DFT results

| Compound | Space group | System | Theory | Remark | Isotropic ²⁷Al HFCC [MHz] | ²⁷Al anisotropic hyperfine constant b (A∥ = a + 2b) [MHz] |
|---|---|---|---|---|---|---|
| AlN | - | As(Al), charge -1, spin 1/2, about Cs symmetry, nucleus: Al with 4 N at 1.89 to 1.90 Å, 2.81 Å from the atom with the most spin, mean of 2 alike | r2SCAN on HSE06 geometries | this charge is never the stable one; the isotropic part lacks core polarization | -3.53 | 1.94 |
| α-Al₂O₃ | R3̄c | Wᵢ, charge +1, spin 1/2, about Ci symmetry, nucleus: Al with 6 O at 1.83 to 1.98 Å, 3.68 Å from the atom with the most spin, mean of 2 alike | DD-PBE0 on HSE06 geometries | the isotropic part lacks core polarization | 9.83 | 0.84 |